HSE06+D3 predicts that Bi4P2Se3 (No. 164) has a density of 7.794 g/cm³, a mean distance to the nearest neighbour of 2.839 Å, a lattice constant a of 4.096 Å, a lattice constant c of 16.64 Å and a mean distance from the P site to its 6 nearest neighbours of 2.910 Å. r2SCAN meta-GGA gives Ir2ZnAl (No. 221) a density of 14.68 g/cm³, a mean distance to the nearest neighbour of 2.584 Å and a lattice constant a of 5.998 Å. r2SCAN meta-GGA gives Sn2GeN (No. 194) a density of 7.169 g/cm³, a mean distance to the nearest neighbour of 2.599 Å, a lattice constant a of 3.276 Å, a lattice constant c of 16.16 Å and a mean distance from the Sn site to its 3 nearest neighbours of 2.406 Å. DFT (PBEsol) predicts that Ir2HgGa (Fm-3m) has a density of 17.68 g/cm³, a mean distance to the nearest neighbour of 2.713 Å, a lattice constant a of 6.266 Å and a mean distance from the Hg site to its 8 nearest neighbours of 2.713 Å.